Computed values

Within HSE06 hybrid DFT, a free-standing 2D crystal of Bi3Sb3Se3TeS5 (remark: doubtful) is found to have a conduction band minimum below the vacuum level of 4.60 eV.

Within HSE06 hybrid DFT, a free-standing 2D crystal of ordered AlSe0.5S0.5 (P63mc) (3 monolayers) (remark: doubtful) is found to have a conduction band minimum below the vacuum level of 3.93 eV.